{"compound": "CoNbTe2", "space_group": "P21/c", "method": "r²SCAN+rVV10", "magnetic moment [μB/atom]": 0.00}
{"compound": "tetragonal TlAuS2", "space_group": "P4/mbm", "method": "HSE", "magnetic moment [μB/atom]": 0.00}
{"compound": "monoclinic Y4In2O9", "space_group": "P21/c", "method": "r²SCAN", "magnetic moment [μB/atom]": 0.00}
{"compound": "tetragonal Zr4MoC4", "space_group": "I4/m", "method": "r²SCAN", "magnetic moment [μB/atom]": 0.00}
{"compound": "tetragonal Fe5GeB2", "space_group": "I4/mcm", "method": "r²SCAN", "magnetic moment [μB/atom]": 1.46}
{"compound": "Sr4Cr3O10", "space_group": "I4/mmm", "method": "r²SCAN", "magnetic moment [μB/atom]": 0.00}
{"compound": "Au3PSe4", "space_group": "P-3m1", "method": "r²SCAN", "magnetic moment [μB/atom]": 0.00}
{"compound": "Zn2GeS4", "space_group": "Pmn21", "method": "r²SCAN", "magnetic moment [μB/atom]": 0.00}
{"compound": "triclinic SnV3O8", "space_group": "P1", "method": "r²SCAN+U", "magnetic moment [μB/atom]": 0.25}
{"compound": "NbP", "space_group": "P-6m2", "method": "r²SCAN", "magnetic moment [μB/atom]": 0.00}
{"compound": "rhombohedral NbNi", "space_group": "R-3m", "method": "r²SCAN", "remark": "the magnetic order is undecided", "magnetic moment [μB/atom]": 0.13}
{"compound": "orthorhombic V3CP", "space_group": "Cmcm", "method": "r²SCAN", "magnetic moment [μB/atom]": 0.00}
{"compound": "hexagonal Ti3GeN2", "space_group": "P63/mmc", "method": "GGA-PBEsol", "magnetic moment [μB/atom]": 0.00}
{"compound": "monoclinic Sr3GeBr2", "space_group": "C2/m", "method": "r²SCAN", "magnetic moment [μB/atom]": 0.00}
{"compound": "monoclinic Sn3S4", "space_group": "C2/m", "method": "r²SCAN+rVV10", "magnetic moment [μB/atom]": 0.00}
{"compound": "Ir2B3", "space_group": "P63/mmc", "method": "r²SCAN", "magnetic moment [μB/atom]": 0.00}